Relaxed structures from a DFT study of the aqueous equilibrium [CeF3(H2O)5]⁺ ⇌ [CeF3(OH)(H2O)3] + H2O + H⁺

They can include metastable forms and fragments. Learned potentials proposed many of the starting structures.

A dissolved species (1 Ce, 3 F, 7 H and 4 O atoms, singlet), relaxed in B3LYP-D4 in a continuum of water:
15
pbc="F F F"
Ce 0.173 -0.419 0.044
F 2.075 -0.326 1.053
F -0.927 -1.27 -1.602
F -0.301 -2.166 1.189
O 0.614 1.418 -0.97
O 1.841 -1.67 -1.418
O -0.243 0.838 2.274
O -2.26 0.48 0.179
H -0.917 1.536 2.312
H 1.633 -1.74 -2.364
H -2.708 0.401 -0.679
H 0.061 1.665 -1.73
H 0.562 1.238 2.641
H -2.372 1.408 0.441
H 2.769 -1.392 -1.371

A dissolved species (1 Ce, 3 F, 5 H and 3 O atoms, singlet), relaxed in B3LYP-D4 in a continuum of water:
12
pbc="F F F"
Ce -0.675 0.233 0.65
F -1.354 2.083 1.477
F -2.335 -0.975 1.228
F 0.482 -0.272 2.371
O 0.443 -1.834 -0.368
O -1.403 0.517 -1.334
O 1.416 1.354 -0.263
H 1.312 -2.078 -0.009
H 0.559 -1.804 -1.332
H -2.345 0.418 -1.549
H 2.213 1.267 0.286
H 1.687 1.091 -1.157

A dissolved species (1 Ce, 3 F, 3 H and 2 O atoms, singlet), relaxed in B3LYP-D4 in a continuum of water:
9
pbc="F F F"
Ce 0.154 0.649 0.545
F 0.81 -0.585 2.136
F -1.795 1.362 0.123
F 0.853 2.439 1.444
O -0.956 -1.539 -0.098
O 1.461 0.552 -1.104
H -1.431 -1.533 -0.946
H -0.366 -2.31 -0.138
H 1.269 0.965 -1.962

A dissolved species (1 Ce, 3 F, 5 H and 3 O atoms, singlet), relaxed in B3LYP-D4 in a continuum of water:
12
pbc="F F F"
Ce -1.009 0.227 -0.032
F -1.567 -1.562 0.996
F -2.138 1.561 1.196
F -2.399 -0.103 -1.616
O 0.74 -1.244 -1.162
O 0.792 0.426 1.775
O 0.1 1.753 -1.025
H 0.405 1.64 -1.941
H 1.697 0.594 1.466
H 1.619 -0.846 -1.277
H 0.861 -0.332 2.38
H 0.899 -2.114 -0.76

A dissolved species (1 Ce, 3 F, 7 H and 4 O atoms, singlet), relaxed in B3LYP-D4 in a continuum of water:
15
pbc="F F F"
Ce 0.287 0.239 0.752
F -1.56 -0.178 1.746
F 1.492 -0.448 2.392
F 0.537 2.162 1.682
O 1.875 0.505 -0.662
O -1.102 1.992 -0.576
O -0.863 -0.828 -1.348
O 0.572 -2.318 0.531
H -1.425 2.724 -0.027
H -0.641 -0.355 -2.166
H 2.679 0.991 -0.412
H 0.441 -2.612 -0.385
H 1.427 -2.683 0.808
H -1.887 1.636 -1.021
H -1.833 -0.828 -1.313

A dissolved species (1 Ce, 3 F, 7 H and 4 O atoms, singlet), relaxed in B3LYP-D4 in a continuum of water:
15
pbc="F F F"
Ce 0.244 0.779 -0.254
F -1.297 1.039 -1.714
F 1.724 1.819 -1.411
F -0.116 2.707 0.626
O -1.645 0.584 1.524
O -0.718 -1.673 -0.077
O 1.601 0.08 1.249
O 1.286 -0.936 -1.889
H -1.684 -1.713 0.001
H 2.093 0.714 1.797
H 1.474 -0.627 -2.79
H -1.672 -0.236 2.041
H -0.383 -2.132 0.711
H -1.61 1.302 2.175
H 0.703 -1.706 -1.989

A dissolved species (1 Ce, 3 F, 5 H and 3 O atoms, singlet), relaxed in B3LYP-D4 in a continuum of water:
12
pbc="F F F"
Ce 0.025 -1.026 0.007
F 1.382 -2.156 1.205
F 1.279 -1.139 -1.72
F -1.324 -2.547 -0.646
O -1.143 -0.366 1.664
O -1.33 0.691 -1.308
O 1.432 1.042 0.516
H -1.611 1.466 -0.793
H -0.735 -0.206 2.531
H 0.961 1.815 0.868
H 1.968 1.377 -0.221
H -0.904 1.049 -2.104

A dissolved species (1 Ce, 3 F, 9 H and 5 O atoms, singlet), relaxed in B3LYP-D4 in a continuum of water:
18
pbc="F F F"
Ce 0.027 0.658 0.171
F -1.587 -0.233 -0.968
F -0.42 2.706 -0.277
F 0.304 1.305 2.215
O -2.324 1.007 1.36
O 2.186 0.717 0.146
O -0.214 -1.43 1.679
O 0.885 -1.526 -1.122
O 0.682 1.098 -2.364
H 0.193 -2.196 -1.234
H 0.122 -1.288 2.578
H 2.679 0.483 -0.656
H -2.95 0.309 1.111
H -0.065 1.417 -2.894
H 1.628 -1.991 -0.707
H -2.27 0.972 2.328
H 0.882 0.215 -2.716
H 0.24 -2.223 1.353

A dissolved species (1 Ce, 3 F, 3 H and 2 O atoms, singlet), relaxed in B3LYP-D4 in a continuum of water:
9
pbc="F F F"
Ce 0.455 -0.35 -0.816
F -0.527 -2.224 -0.783
F 2.338 -0.285 0.152
F 1.14 -0.347 -2.823
O -0.717 1.398 -0.975
O -0.304 -0.271 1.615
H -1.125 1.859 -0.224
H -1.269 -0.278 1.732
H 0.01 0.498 2.12

A dissolved species with 12 outer waters (1 Ce, 3 F, 31 H and 16 O atoms, singlet), relaxed in B3LYP-D4 in a continuum of water:
51
pbc="F F F"
Ce 2.699 -0.649 -0.471
F 4.625 -0.144 -1.254
F 2.37 -2.666 -1.081
F 3.879 -1.421 1.142
O 2.557 1.56 -0.145
O 2.376 -0.413 -2.968
O 1.264 -0.668 1.638
O 0.213 -0.238 -1.059
H 0.388 -0.222 1.576
H 1.622 -0.88 -3.412
H 0.117 0.392 -1.789
H 1.702 1.825 0.234
H 1.74 -0.269 2.418
H -0.362 0.09 -0.325
H 2.264 0.555 -3.121
O -3.271 0.804 -0.813
H -2.885 1.334 -1.527
H -2.522 0.625 -0.195
O 2.325 2.341 -2.789
H 2.405 2.174 -1.815
H 1.47 2.784 -2.899
O -2.264 2.28 2.641
H -1.739 3.093 2.589
H -3.081 2.464 2.114
O 0.256 -3.237 1.863
H 0.513 -3.643 2.704
H 0.725 -2.37 1.841
O -2.272 -2.173 1.768
H -1.406 -2.643 1.865
H -2.697 -2.239 2.636
O 0.421 -1.883 -4.178
H -0.199 -2.171 -3.46
H -0.129 -1.393 -4.808
O 2.667 0.45 3.639
H 2.138 0.997 4.238
H 3.228 1.089 3.127
O -1.303 0.262 1.103
H -1.592 0.994 1.708
H -1.727 -0.579 1.421
O -4.502 2.475 1.054
H -4.695 3.342 0.668
H -4.157 1.93 0.308
O 4.165 2.036 1.997
H 4.158 2.987 2.183
H 3.615 1.925 1.176
O -1.044 -2.562 -1.963
H -1.999 -2.319 -1.972
H -0.608 -1.794 -1.534
O -3.705 -1.748 -1.848
H -3.608 -0.825 -1.513
H -4.135 -1.657 -2.712

A dissolved species with 12 outer waters (1 Ce, 3 F, 31 H and 16 O atoms, singlet), relaxed in B3LYP-D4 in a continuum of water:
51
pbc="F F F"
Ce -0.16 -0.95 1.619
F 1.667 -0.972 2.822
F -1.181 -2.314 0.229
F -0.874 -2.332 3.083
O 0.439 0.771 0.397
O 1.543 -2.143 0.256
O -0.587 0.738 3.44
O -2.466 -0.03 1.208
H -1.315 1.361 3.218
H 1.282 -2.203 -0.695
H -2.704 -0.013 0.248
H 0.175 0.705 -0.552
H 0.171 1.325 3.707
H -2.599 0.888 1.54
H 2.463 -1.769 0.25
O 1.417 2.414 4.169
H 2.222 2.002 3.758
H 1.293 3.251 3.696
O -0.364 0.41 -2.284
H 0.1 -0.459 -2.297
H -1.29 0.216 -2.008
O -0.291 3.332 0.928
H 0.016 2.401 0.756
H 0.386 3.717 1.504
O 4.031 -1.043 0.167
H 3.779 -0.089 0.121
H 4.452 -1.238 -0.684
O -1.134 -2.875 -3.947
H -1.812 -2.9 -3.233
H -1.244 -1.993 -4.369
O 3.025 1.489 0.316
H 2.052 1.269 0.311
H 3.145 2.225 -0.302
O 0.943 -2.056 -2.415
H 0.241 -2.472 -2.985
H 1.745 -2.036 -2.958
O -2.974 -0.078 -1.48
H -3.706 0.408 -1.89
H -3.123 -1.033 -1.683
O -2.428 2.457 2.32
H -3.08 3.106 2.623
H -1.722 2.949 1.825
O -2.829 -2.775 -1.757
H -2.226 -2.724 -0.972
H -3.527 -3.405 -1.524
O 3.455 1.028 3.023
H 2.888 0.224 2.991
H 3.446 1.336 2.091
O -1.259 -0.226 -4.906
H -0.879 0.151 -4.082
H -0.602 -0.042 -5.594

A dissolved species with 12 outer waters (1 Ce, 3 F, 29 H and 15 O atoms, singlet), relaxed in B3LYP-D4 in a continuum of water:
48
pbc="F F F"
Ce 0.384 1.233 3.085
F 0.99 3.049 4.048
F -1.702 1.266 3.528
F 0.875 -0.001 4.762
O -0.043 -0.926 1.91
O 0.144 2.13 1.122
O 2.746 0.857 2.353
H 0.797 -1.245 1.496
H -0.728 -0.798 1.19
H -0.778 2.289 0.798
H 2.914 1.547 1.662
H 2.771 -0.016 1.885
O -2.034 -0.578 0.188
H -2.681 -1.244 0.524
H -1.732 -0.879 -0.701
O -1.651 -2.66 3.37
H -0.974 -2.109 2.914
H -1.256 -3.543 3.437
O 2.464 -1.508 1.016
H 2.673 -1.3 0.069
H 2.938 -2.325 1.233
O 1.28 -2.541 -2.954
H 1.358 -3.404 -2.52
H 1.923 -1.958 -2.484
O -2.073 0.519 -4.176
H -1.783 1.341 -3.714
H -1.628 0.542 -5.037
O 0.696 0.979 -1.364
H 0.529 1.256 -0.432
H 0.07 0.239 -1.553
O -1.212 2.58 -2.556
H -0.94 3.458 -2.862
H -0.398 2.152 -2.195
O -0.951 -1.09 -2.237
H -1.327 -0.632 -3.025
H -0.223 -1.679 -2.549
O 2.703 2.933 0.552
H 2.918 2.698 -0.363
H 1.727 2.803 0.625
O 2.794 -0.706 -1.542
H 3.628 -0.307 -1.832
H 2.126 0.03 -1.5
O -3.647 -2.388 1.482
H -3.799 -3.231 1.028
H -2.974 -2.588 2.179
O -2.408 2.176 0.002
H -2.121 2.387 -0.911
H -2.387 1.192 0.048

A dissolved species with 12 outer waters (1 Ce, 3 F, 29 H and 15 O atoms, singlet), relaxed in B3LYP-D4 in a continuum of water:
48
pbc="F F F"
Ce -1.497 1.997 1.266
F -1.011 4.051 1.587
F -3.194 1.866 2.564
F -0.148 1.31 2.836
O -1.789 -0.416 0.717
O -2.671 2.378 -0.509
O 0.332 1.804 -0.325
H -0.928 -0.919 0.624
H -2.241 -0.472 -0.167
H -2.962 1.572 -0.985
H 1.277 1.601 -0.061
H 0.122 1.239 -1.118
O 1.902 -0.371 2.374
H 1.187 0.226 2.687
H 2.345 -0.741 3.174
O -0.652 -3.915 2.02
H -0.959 -4.668 1.492
H -1.469 -3.408 2.249
O 1.412 -1.778 -1.923
H 1.083 -1.906 -0.994
H 1.4 -2.653 -2.339
O -0.195 2.287 -4.314
H -0.649 2.896 -3.677
H 0.674 2.688 -4.47
O -0.297 0.294 -2.468
H -0.128 0.887 -3.24
H 0.342 -0.455 -2.483
O 3.167 -1.409 4.598
H 3.051 -2.37 4.678
H 4.128 -1.284 4.56
O 2.845 1.245 0.371
H 2.664 0.624 1.114
H 3.205 0.685 -0.359
O 0.47 -1.848 0.605
H 0.15 -2.665 1.061
H 1.055 -1.387 1.259
O -2.827 -0.21 -1.757
H -1.933 -0.107 -2.176
H -3.295 -0.898 -2.253
O -1.478 3.855 -2.468
H -2.175 4.416 -2.838
H -1.922 3.328 -1.752
O 3.744 -0.353 -1.707
H 2.937 -0.903 -1.857
H 3.848 0.168 -2.518
O -2.748 -2.221 2.606
H -3.639 -2.527 2.38
H -2.533 -1.534 1.934

A dissolved species with 12 outer waters (1 Ce, 3 F, 35 H and 18 O atoms, singlet), relaxed in B3LYP-D4 in a continuum of water:
57
pbc="F F F"
Ce 1.8 -1.782 1.612
F 2.788 -3.068 0.2
F 3.824 -1.516 2.283
F 1.539 -3.315 3.079
O 1.604 -0.172 0.116
O -0.497 -1.133 2.585
O 2.023 0.454 2.994
O -0.641 1.306 -0.075
O -0.466 1.599 2.64
O 0.048 -2.876 0.181
H 2.198 0.58 0.339
H -1.238 -1.357 1.971
H -0.504 -0.143 2.625
H 1.187 0.971 2.944
H 2.663 0.961 2.457
H 0.162 0.719 -0.042
H -1.36 0.745 -0.448
H -0.7 1.634 1.681
H -1.294 1.697 3.169
H 0.265 -2.857 -0.784
H -0.876 -2.545 0.273
O 0.667 -2.693 -2.487
H 1.369 -1.992 -2.546
H 1.024 -3.474 -2.936
O 0.461 0.971 -3.894
H -0.234 0.278 -3.848
H 0.107 1.713 -3.354
O -2.636 1.536 4.323
H -2.496 0.597 4.598
H -3.502 1.545 3.888
O -1.949 -1.065 4.993
H -2.663 -1.72 4.969
H -1.413 -1.243 4.189
O -2.399 -1.776 0.731
H -2.636 -1.135 0.016
H -3.181 -2.325 0.886
O 2.297 -0.505 -2.427
H 1.707 0.088 -2.954
H 1.998 -0.388 -1.481
O -0.664 2.918 -2.225
H -0.265 3.79 -2.083
H -0.554 2.417 -1.371
O 3.53 1.768 0.844
H 3.988 1.522 0.001
H 3.275 2.696 0.734
O -3.38 2.388 -2.401
H -3.884 2.986 -1.829
H -2.452 2.723 -2.368
O -1.343 -1.149 -3.499
H -1.846 -1.565 -4.215
H -0.68 -1.822 -3.202
O 4.58 0.862 -1.538
H 4.85 1.547 -2.168
H 3.818 0.403 -1.966
O -2.695 -0.081 -1.357
H -3.074 0.769 -1.685
H -2.252 -0.489 -2.139

A dissolved species with 12 outer waters (1 Ce, 3 F, 35 H and 18 O atoms, singlet), relaxed in B3LYP-D4 in a continuum of water:
57
pbc="F F F"
Ce 0.846 -2.291 -0.123
F 0.516 -3.843 -1.558
F 2.499 -3.537 0.403
F -0.171 -3.154 1.594
O 1.814 -1.061 -1.618
O -1.585 -1.994 -0.944
O 2.556 -0.808 1.269
O 0.418 1.29 -1.428
O -0.303 -0.156 0.837
O 0.319 -1.127 -3.915
H 2.798 -1.122 -1.723
H -1.735 -1.232 -1.562
H -2.149 -1.8 -0.179
H 2.117 -0.523 2.109
H 2.632 0.008 0.748
H 1.063 0.546 -1.525
H -0.333 1.022 -1.993
H -0.097 0.52 0.149
H 0.132 0.136 1.671
H 0.922 -1.159 -3.13
H -0.46 -0.654 -3.577
O -0.632 -1.984 4.019
H -0.504 -2.475 3.179
H -1.572 -1.679 3.991
O -3.181 1.886 -0.815
H -2.447 2.518 -0.63
H -3.238 1.362 0.014
O 0.94 0.048 3.264
H 0.363 -0.656 3.674
H 1.063 0.742 3.928
O 4.557 -1.317 -1.816
H 4.858 -1.42 -0.88
H 4.999 -0.515 -2.134
O -3.246 -1.101 3.815
H -3.524 -0.548 4.562
H -3.17 -0.479 3.048
O -2.859 0.53 1.648
H -2.557 1.389 2.035
H -2.015 0.149 1.31
O 5.155 -1.679 0.859
H 5.773 -1.033 1.232
H 4.265 -1.388 1.164
O -0.463 -3.626 -4.77
H -0.579 -3.532 -5.726
H -0.177 -2.731 -4.463
O -0.921 3.374 -0.128
H -0.704 4.263 -0.494
H -0.283 2.745 -0.524
O -1.793 2.949 2.434
H -1.041 2.821 3.032
H -1.391 3.15 1.553
O -2.016 0.192 -2.534
H -2.58 0.105 -3.318
H -2.499 0.825 -1.928
O -0.396 5.902 -1.101
H -0.501 5.963 -2.064
H 0.518 6.186 -0.94
